Formula & Method & Interface energy [J/m²] \\
\hline
PdTe2/GaSb (110) & r²SCAN & 0.38 \\
ScCo2/c-BN (110) & r²SCAN & 3.32 \\
Ni2In/4H-SiC (0001) & r²SCAN & 0.94 \\
PtIn2/AlN (10-10) & r²SCAN & 2.20 \\